Computed values

We ran r²SCAN disordered spins on Fe2Mo3N6 (space group P-31m) (transition: Curie) and found that its mean-field estimate of the Curie point from a disordered-spin calculation is 236 K. We ran r²SCAN disordered spins on orthorhombic CoMnP (space group #62) (transition: Curie) and found that its mean-field estimate of the Curie point from a disordered-spin calculation is 1445 K.